DFT results

When LuCuS<sub>2</sub> (Pnma, orthorhombic) is calculated with r2SCAN, the maximum polar LO phonon wavenumber is 372 cm⁻¹.

We ran r2SCAN on CuMg14ZnO16 (Pmmm) (remark: has imaginary modes) and found that its most negative phonon frequency is -256 cm⁻¹, its maximum phonon frequency is 685 cm⁻¹ and its highest Γ-point LO phonon wavenumber is 676 cm⁻¹.